Simulation summary

formula & space group & functional & calculated band gap E$_g$ [eV] \\
\hline
titanium tin oxide TiSn$_3$O$_8$ & P3m1, trigonal & DFT-HSE06 & 4.2 \\